Simulation summary

DFT (PBEsol) gives GaAlP₂ [P3m1] a density of 3.245 g/cm^3, a mean nearest-neighbour distance of 2.360 Å, a lattice parameter a of 3.847 Å, a lattice constant c of 6.333 Å and a mean bond length between the P site and its 4 nearest neighbours of 2.362 Å.
PET-OMAD-S (machine-learned potential) gives HfRu₃AlN₃ [P-6m2] (remark: without LO-TO splitting) a highest-frequency Γ mode without LO–TO splitting of 637 cm^-1.